Crystal; Case; Method; Remark; Minimum energy thermochemically required for the reaction at 0 K [eV]
the gas-phase dissociative ionization e⁻ + Hacnac → CH3NHC(CH2)CHC(O)CH3⁺ (rearranged) + H + 2 e⁻; parent molecule: 4-methylamino-3-penten-2-one; B2GP-PLYP-D3(BJ)//ωB97X-D3(BJ); this method's mean absolute error is over its lab check's limit; 10.79